Calculated properties

At the DFT (PBEsol) level, MoTaTi2Si4 (space group Pmm2, orthorhombic) shows a DOS near EF (about ±0.2 eV) of 0.450 states/eV per atom.
At the DFT (PBE) level, IrRu3 (space group Imm2, orthorhombic) (+1.6% biaxial strain in the (100) plane) shows a DOS near EF (about ±0.2 eV) of 0.881 states/eV per atom, a mean Fermi velocity ⟨vF⟩ of 5.536 10⁵ m/s, a strain energy per atom of 14.32 meV atom⁻¹ and a half-trace of the in-plane stress tensor (compression negative) of 10.28 GPa.